Simulation summary

Calculations on Al3Co (space group Cmcm, No. 63) (on the lattice of AgAl3) with BEEF-vdW yield a density of states within about 0.2 eV of the Fermi level of 0.622 states/eV per atom.

Calculations on α-KrF2 (at 6 GPa) with TM yield a computed smallest direct gap of 3.512 eV.

With r²SCAN, we obtain for Sn4Ga2Co2SrBa (space group Amm2, No. 38) a density of 6.839 g/cm³, a mean distance to the nearest neighbour of 2.613 Å, a lattice constant a of 6.590 Å, a lattice constant b of 6.585 Å, a lattice constant c of 10.71 Å and a mean distance from the Co site to its 5 nearest neighbours of 2.500 Å.

With PET-MAD-S 1.6 (machine-learned potential), we obtain for Ru2TaSi (space group P4/mmm, No. 123) a volume of 14.0 Å³ per atom.

Calculations on HfPtAu2 (space group P4/mmm) with HSE06 yield a bulk modulus of 173 GPa.

With r²SCAN, we obtain for TaIrCo (space group P63/mmc) a formation energy of -0.42 eV per atom.

With r2SCAN+D3(BJ), we obtain for MoCl6 (space group P-31m, No. 162) (at 2 GPa) (remark: without LO-TO splitting) a highest zone-center phonon frequency of 400 cm⁻¹.

With LDA, we obtain for VTi2Si3 (space group Amm2, No. 38) (+0.8% biaxial strain in the (100) plane) a density of states within about 0.2 eV of the Fermi level of 0.683 states/eV per atom.